Calculated properties

| formula | case | theory | remark | result |
|---|---|---|---|---|
| P21/c Hf₀.₅Zr₀.₅O₂ with 6.25% of the cations replaced by Ga, charge-balanced by O vacancies at 1.56% site concentration | polar-phase (111) in-plane lattice, ε_∥ = -1%, this phase in its lowest-energy epitaxial orientation, single quasirandom Hf₁₅Zr₁₅Ga₂O₆₃ supercell | r2SCAN+rVV10 | the monoclinic phase is strongly distorted | mean Born dynamical charge of Ga 3.35 e; mean Born dynamical charge of Hf 5.18 e; mean Born dynamical charge of Zr 5.28 e; mean Born dynamical charge of O -2.59 e |
| wurtzite GaN co-doped with Mg (25% of cation sites) and Zr (25% of cation sites) | zero external stress, random alloy modelled by one Ga₂₄Mg₁₂Zr₁₂N₄₈ SQS | r2SCAN+rVV10 | - | mean Z*_⊥(Ga), perpendicular to c 2.74 e; average cc component of the Born effective charge tensor of Ga 2.82 e; mean Z*_⊥(Mg), perpendicular to c 1.91 e; average cc component of the Born effective charge tensor of Mg 2.04 e; mean Z*_⊥(Zr), perpendicular to c 3.82 e; average cc component of the Born effective charge tensor of Zr 4.30 e |
| Fe-substituted wurtzite GaN (25% cation-site substitution) | zero external stress, random alloy modelled by one Ga₃₆Fe₁₂N₄₈ SQS | r2SCAN+rVV10 | the gap is narrow, which makes responses unsure; an electronic state is unsure | mean Z*_⊥(Ga), perpendicular to c 2.73 e; average cc component of the Born effective charge tensor of Ga 2.86 e; mean Z*_⊥(Fe), perpendicular to c 2.45 e; average cc component of the Born effective charge tensor of Fe 2.72 e; mean Z*_⊥(N), perpendicular to c -2.66 e; average cc component of the Born effective charge tensor of N -2.82 e |
| wurtzite GaN with Sr on 4.17% of the cation sites and Ti on 4.17% of the cation sites | stress-free, one quasi-random Ga44Sr2Ti2N48 cell | r2SCAN+rVV10 | - | mean Z*_⊥(Ga), perpendicular to c 2.67 e; average cc component of the Born effective charge tensor of Ga 2.80 e; mean Z*_⊥(Sr), perpendicular to c 2.32 e; average cc component of the Born effective charge tensor of Sr 2.41 e; mean Z*_⊥(Ti), perpendicular to c 3.34 e; average cc component of the Born effective charge tensor of Ti 3.85 e |
| wurtzite GaN co-doped with Be (16.7% of cation sites) and Zr (16.7% of cation sites) | zero external stress, random alloy modelled by one Ga₃₂Be₈Zr₈N₄₈ SQS | r2SCAN+rVV10 | - | mean Z*_⊥(Ga), perpendicular to c 2.69 e; average cc component of the Born effective charge tensor of Ga 2.80 e; mean Z*_⊥(Be), perpendicular to c 1.87 e; average cc component of the Born effective charge tensor of Be 1.93 e; mean Z*_⊥(Zr), perpendicular to c 3.91 e; average cc component of the Born effective charge tensor of Zr 4.54 e |
| P21/c monoclinic Hf₀.₅Zr₀.₅O₂ with 6.25% Ga and 6.25% Sc cation-site substitution and 3.12% compensating O-site vacancies | zero external stress, random alloy modelled by one Hf₁₄Zr₁₄Ga₂Sc₂O₆₂ SQS | r2SCAN+rVV10 | - | mean Born dynamical charge of Ga 3.53 e; mean Born dynamical charge of Hf 5.13 e; mean Born dynamical charge of Zr 5.19 e; mean Born dynamical charge of Sc 3.96 e; mean Born dynamical charge of O -2.57 e |
| wurtzite GaN co-doped with Zn (8.33% of cation sites) and Zr (8.33% of cation sites) | (0001) epitaxial film, 0% biaxial strain, alloy modeled by one Ga₄₀Zn₄Zr₄N₄₈ SQS | r2SCAN+rVV10 | - | mean Z*_⊥(Ga), perpendicular to c 2.68 e; average cc component of the Born effective charge tensor of Ga 2.80 e; mean Z*_⊥(Zn), perpendicular to c 1.92 e; average cc component of the Born effective charge tensor of Zn 2.11 e; mean Z*_⊥(Zr), perpendicular to c 3.83 e; average cc component of the Born effective charge tensor of Zr 4.44 e |
| wurtzite GaN co-doped with Sr (4.17% of cation sites) and Si (4.17% of cation sites) | zero external stress, random alloy modelled by one Ga₄₄Sr₂Si₂N₄₈ SQS | r2SCAN+rVV10 | - | mean Z*_⊥(Ga), perpendicular to c 2.65 e; average cc component of the Born effective charge tensor of Ga 2.78 e; mean Z*_⊥(Sr), perpendicular to c 2.31 e; average cc component of the Born effective charge tensor of Sr 2.41 e; mean Z*_⊥(Si), perpendicular to c 3.15 e; average cc component of the Born effective charge tensor of Si 3.21 e |
| gallium and tantalum co-doped tetragonal-phase ZrO₂ (P42/nmc), at 6.25% and 6.25% of cation sites, respectively | zero external stress, random alloy modelled by one Zr₂₈Ga₂Ta₂O₆₄ SQS | r2SCAN+rVV10 | the cell is held, and may deform if free | mean Born dynamical charge of Ga 3.34 e; mean Born dynamical charge of Zr 5.42 e; mean Born dynamical charge of Ta 6.37 e; mean Born dynamical charge of O -2.67 e |
| wurtzite GaN co-doped with Sr (8.33% of cation sites) and Ti (8.33% of cation sites) | zero external stress, random alloy modelled by one Ga₄₀Sr₄Ti₄N₄₈ SQS | r2SCAN+rVV10 | - | mean Z*_⊥(Ga), perpendicular to c 2.69 e; average cc component of the Born effective charge tensor of Ga 2.82 e; mean Z*_⊥(Sr), perpendicular to c 2.32 e; average cc component of the Born effective charge tensor of Sr 2.56 e; mean Z*_⊥(Ti), perpendicular to c 3.60 e; average cc component of the Born effective charge tensor of Ti 4.12 e |
| Gd-substituted wurtzite GaN (16.7% cation-site substitution) | (0001) epitaxial film, +3% biaxial strain, alloy modeled by one Ga₄₀Gd₈N₄₈ SQS | r2SCAN+rVV10 | - | mean Z*_⊥(Ga), perpendicular to c 2.73 e; average cc component of the Born effective charge tensor of Ga 2.79 e; mean Z*_⊥(Gd), perpendicular to c 3.14 e; average cc component of the Born effective charge tensor of Gd 3.65 e; mean Z*_⊥(N), perpendicular to c -2.80 e; average cc component of the Born effective charge tensor of N -2.94 e |
| wurtzite GaN with B on 8.33% of the cation sites | (0001) film at 0% biaxial strain, one quasi-random Ga44B4N48 cell | r2SCAN+rVV10 | - | mean Z*_⊥(Ga), perpendicular to c 2.62 e; average cc component of the Born effective charge tensor of Ga 2.76 e; mean Z*_⊥(B), perpendicular to c 2.37 e; average cc component of the Born effective charge tensor of B 2.42 e; mean Z*_⊥(N), perpendicular to c -2.60 e; average cc component of the Born effective charge tensor of N -2.73 e |
| wurtzite GaN co-doped with Ca (8.33% of cation sites) and Zr (8.33% of cation sites) | (0001) epitaxial film, +2% biaxial strain, alloy modeled by one Ga₄₀Ca₄Zr₄N₄₈ SQS | r2SCAN+rVV10 | - | mean Z*_⊥(Ga), perpendicular to c 2.71 e; average cc component of the Born effective charge tensor of Ga 2.80 e; mean Z*_⊥(Ca), perpendicular to c 2.14 e; average cc component of the Born effective charge tensor of Ca 2.42 e; mean Z*_⊥(Zr), perpendicular to c 3.82 e; average cc component of the Born effective charge tensor of Zr 4.48 e |
| La-substituted wurtzite GaN (8.33% cation-site substitution) | (0001) epitaxial film, 0% biaxial strain, alloy modeled by one Ga₄₄La₄N₄₈ SQS | r2SCAN+rVV10 | - | mean Z*_⊥(Ga), perpendicular to c 2.67 e; average cc component of the Born effective charge tensor of Ga 2.79 e; mean Z*_⊥(La), perpendicular to c 3.90 e; average cc component of the Born effective charge tensor of La 4.03 e; mean Z*_⊥(N), perpendicular to c -2.77 e; average cc component of the Born effective charge tensor of N -2.89 e |
| wurtzite GaN with substitutional Mg on 6.25% of cations, charge-compensated by N vacancies on 2.08% of the N sublattice | zero external stress, random alloy modelled by one Ga₄₅Mg₃N₄₇ SQS | r2SCAN+rVV10 | - | mean Z*_⊥(Ga), perpendicular to c 2.59 e; average cc component of the Born effective charge tensor of Ga 2.76 e; mean Z*_⊥(Mg), perpendicular to c 1.89 e; average cc component of the Born effective charge tensor of Mg 1.80 e; mean Z*_⊥(N), perpendicular to c -2.60 e; average cc component of the Born effective charge tensor of N -2.76 e |
| B-substituted wurtzite GaN (20.8% cation-site substitution) | zero external stress, random alloy modelled by one Ga₃₈B₁₀N₄₈ SQS | r2SCAN+rVV10 | - | mean Z*_⊥(Ga), perpendicular to c 2.61 e; average cc component of the Born effective charge tensor of Ga 2.78 e; mean Z*_⊥(B), perpendicular to c 2.42 e; average cc component of the Born effective charge tensor of B 2.28 e; mean Z*_⊥(N), perpendicular to c -2.57 e; average cc component of the Born effective charge tensor of N -2.68 e |
| wurtzite GaN with Sr on 25% of the cation sites and Zr on 25% of the cation sites | stress-free, one quasi-random Ga24Sr12Zr12N48 cell | r2SCAN+rVV10 | - | mean Z*_⊥(Ga), perpendicular to c 2.78 e; average cc component of the Born effective charge tensor of Ga 2.86 e; mean Z*_⊥(Sr), perpendicular to c 2.37 e; average cc component of the Born effective charge tensor of Sr 2.41 e; mean Z*_⊥(Zr), perpendicular to c 3.86 e; average cc component of the Born effective charge tensor of Zr 3.96 e |
| cation–anion codoped Pca2₁ ZrO₂ (Ga on 3.12% of cation sites, F on 1.56% of anion sites) | zero external stress, random alloy modelled by one Zr₃₁GaO₆₃F SQS | r2SCAN+rVV10 | - | mean Born dynamical charge of Ga 3.58 e; mean Born dynamical charge of Zr 5.36 e; mean Born dynamical charge of O -2.67 e; mean Born dynamical charge of F -1.59 e |
| wurtzite GaN co-doped with Zn (16.7% of cation sites) and Nb (8.33% of cation sites) | zero external stress, random alloy modelled by one Ga₃₆Zn₈Nb₄N₄₈ SQS | r2SCAN+rVV10 | - | mean Z*_⊥(Ga), perpendicular to c 2.72 e; average cc component of the Born effective charge tensor of Ga 2.83 e; mean Z*_⊥(Zn), perpendicular to c 1.91 e; average cc component of the Born effective charge tensor of Zn 2.10 e; mean Z*_⊥(Nb), perpendicular to c 3.93 e; average cc component of the Born effective charge tensor of Nb 4.52 e |
| wurtzite GaN with substitutional Zn (4.17% of cations) and substitutional O (4.17% of anions) | zero external stress, random alloy modelled by one Ga₄₆Zn₂N₄₆O₂ SQS | r2SCAN+rVV10 | - | mean Z*_⊥(Ga), perpendicular to c 2.64 e; average cc component of the Born effective charge tensor of Ga 2.77 e; mean Z*_⊥(Zn), perpendicular to c 1.90 e; average cc component of the Born effective charge tensor of Zn 2.08 e; mean Z*_⊥(N), perpendicular to c -2.61 e; average cc component of the Born effective charge tensor of N -2.74 e |
| monoclinic (P21/c) ZrO2 with Ga on 6.25% of the cation sites and compensating vacancies on 1.56% of the O sites | clamped to the polar phase's (111) plane at +3% biaxial strain, in its own lowest orientation, one quasi-random Zr30Ga2O63 cell | r2SCAN+rVV10 | - | mean Born dynamical charge of Ga 3.52 e; mean Born dynamical charge of Zr 5.28 e; mean Born dynamical charge of O -2.63 e |
| Dy-substituted wurtzite GaN (4.17% cation-site substitution) | zero external stress, random alloy modelled by one Ga₄₆Dy₂N₄₈ SQS | r2SCAN+rVV10 | - | mean Z*_⊥(Ga), perpendicular to c 2.65 e; average cc component of the Born effective charge tensor of Ga 2.77 e; mean Z*_⊥(Dy), perpendicular to c 3.08 e; average cc component of the Born effective charge tensor of Dy 3.35 e; mean Z*_⊥(N), perpendicular to c -2.66 e; average cc component of the Born effective charge tensor of N -2.80 e |
| La-substituted wurtzite GaN (33.3% cation-site substitution) | (0001) epitaxial film, +1% biaxial strain, alloy modeled by one Ga₃₂La₁₆N₄₈ SQS | r2SCAN+rVV10 | - | mean Z*_⊥(Ga), perpendicular to c 2.74 e; average cc component of the Born effective charge tensor of Ga 2.80 e; mean Z*_⊥(La), perpendicular to c 3.88 e; average cc component of the Born effective charge tensor of La 4.01 e; mean Z*_⊥(N), perpendicular to c -3.12 e; average cc component of the Born effective charge tensor of N -3.20 e |
| wurtzite GaN:Sc with 50% cation substitution and Sc columns running along the c axis | fully relaxed Ga₂₄Sc₂₄N₄₈ supercell | r2SCAN+rVV10 | - | mean Z*_⊥(Ga), perpendicular to c 2.78 e; average cc component of the Born effective charge tensor of Ga 2.78 e; mean Z*_⊥(Sc), perpendicular to c 3.07 e; average cc component of the Born effective charge tensor of Sc 3.30 e; mean Z*_⊥(N), perpendicular to c -2.93 e; average cc component of the Born effective charge tensor of N -3.04 e |
| B-substituted wurtzite GaN (4.17% cation-site substitution) | (0001) epitaxial film, -1% biaxial strain, alloy modeled by one Ga₄₆B₂N₄₈ SQS | r2SCAN+rVV10 | - | mean Z*_⊥(Ga), perpendicular to c 2.61 e; average cc component of the Born effective charge tensor of Ga 2.76 e; mean Z*_⊥(B), perpendicular to c 2.38 e; average cc component of the Born effective charge tensor of B 2.44 e; mean Z*_⊥(N), perpendicular to c -2.60 e; average cc component of the Born effective charge tensor of N -2.75 e |
| Gd-substituted wurtzite GaN (8.33% cation-site substitution) | (0001) epitaxial film, +1% biaxial strain, alloy modeled by one Ga₄₄Gd₄N₄₈ SQS | r2SCAN+rVV10 | - | mean Z*_⊥(Ga), perpendicular to c 2.68 e; average cc component of the Born effective charge tensor of Ga 2.79 e; mean Z*_⊥(Gd), perpendicular to c 3.16 e; average cc component of the Born effective charge tensor of Gd 3.52 e; mean Z*_⊥(N), perpendicular to c -2.72 e; average cc component of the Born effective charge tensor of N -2.85 e |
| cation–anion codoped Pca2₁ ZrO₂ (Ga on 6.25% of cation sites, F on 3.12% of anion sites) | zero external stress, random alloy modelled by one Zr₃₀Ga₂O₆₂F₂ SQS | r2SCAN+rVV10 | - | mean Born dynamical charge of Ga 3.53 e; mean Born dynamical charge of Zr 5.34 e; mean Born dynamical charge of O -2.65 e; mean Born dynamical charge of F -1.58 e |
| B-substituted wurtzite GaN (12.5% cation-site substitution) | zero external stress, random alloy modelled by one Ga₄₂B₆N₄₈ SQS | r2SCAN+rVV10 | - | mean Z*_⊥(Ga), perpendicular to c 2.62 e; average cc component of the Born effective charge tensor of Ga 2.76 e; mean Z*_⊥(B), perpendicular to c 2.35 e; average cc component of the Born effective charge tensor of B 2.42 e; mean Z*_⊥(N), perpendicular to c -2.58 e; average cc component of the Born effective charge tensor of N -2.72 e |
| Y-substituted wurtzite GaN (8.33% cation-site substitution) | zero external stress, random alloy modelled by one Ga₄₄Y₄N₄₈ SQS | r2SCAN+rVV10 | - | mean Z*_⊥(Ga), perpendicular to c 2.65 e; average cc component of the Born effective charge tensor of Ga 2.78 e; mean Z*_⊥(Y), perpendicular to c 3.21 e; average cc component of the Born effective charge tensor of Y 3.47 e; mean Z*_⊥(N), perpendicular to c -2.70 e; average cc component of the Born effective charge tensor of N -2.83 e |
| polar orthorhombic (Pca21) Hf₀.₅Zr₀.₅O₂ with Ga on 12.5% of the cation sites and compensating vacancies on 3.12% of the O sites | (001) epitaxial film, -2% biaxial strain, alloy modeled by one Hf₁₄Zr₁₄Ga₄O₆₂ SQS | r2SCAN+rVV10 | - | mean Born dynamical charge of Ga 3.46 e; mean Born dynamical charge of Hf 5.16 e; mean Born dynamical charge of Zr 5.26 e; mean Born dynamical charge of O -2.58 e |
| wurtzite GaN co-doped with Ca (8.33% of cation sites) and Hf (8.33% of cation sites) | zero external stress, random alloy modelled by one Ga₄₀Ca₄Hf₄N₄₈ SQS | r2SCAN+rVV10 | - | mean Z*_⊥(Ga), perpendicular to c 2.67 e; average cc component of the Born effective charge tensor of Ga 2.79 e; mean Z*_⊥(Ca), perpendicular to c 2.18 e; average cc component of the Born effective charge tensor of Ca 2.38 e; mean Z*_⊥(Hf), perpendicular to c 3.54 e; average cc component of the Born effective charge tensor of Hf 4.16 e |
| polar orthorhombic (Pca21) Hf0.5Zr0.5O2 with Ga on 6.25% of the cation sites and Ta on 6.25% of the cation sites | stress-free, one quasi-random Hf14Zr14Ga2Ta2O64 cell | r2SCAN+rVV10 | - | mean Born dynamical charge of Ga 3.62 e; mean Born dynamical charge of Hf 5.25 e; mean Born dynamical charge of Zr 5.32 e; mean Born dynamical charge of Ta 6.21 e; mean Born dynamical charge of O -2.62 e |